When the Mo(EtBz)2/CH<sub>3</sub>CH(CH<sub>3</sub>)OH thermal ALD process for Mo on Mo(110) (doses: 10 Pa for 2 s then 100 Pa for 10 s, with 5 s purges, PhEt: ethylbenzene) is calculated with a mean-field microkinetic model on rev-vdW-DF2 (worse than guessing on published processes) (remark: this model missed its lab check; the model has no sink for the precursor's carbon, so any that stays limits growth; no growth of Mo, with solid C favoured; that may be false, as this functional puts deposition too far uphill), the net Mo growth per cycle at 200 °C is 0.00 atoms/nm², the net Mo growth per cycle at 300 °C is 0.00 atoms/nm² and the net Mo growth per cycle at 400 °C is 0.00 atoms/nm².